DFT results

| formula | case | method | result |
|---|---|---|---|
| gaseous BCl2(hmds) | name: (bis(trimethylsilyl)amino)dichloroborane | ωB97X-D3(BJ) | Hirshfeld charge q(B) 0.18 e; q<sub>Hirshfeld</sub> per Cl atom -0.07 e; Hirshfeld charge on the bis(trimethylsilyl)amido ligand -0.04 e |
| gaseous BPhCl2⁺ | doublet, cation of: dichloro(phenyl)borane | ωB97X-D3(BJ) | Hirshfeld charge q(B) 0.18 e; Hirshfeld charge of the Ph ligand 0.81 e; q<sub>Hirshfeld</sub> per Cl atom 0.00 e; Hirshfeld spin on B 0.00; Hirshfeld spin density on the phenyl group 1.01; Hirshfeld spin density on each chlorine atom 0.00 |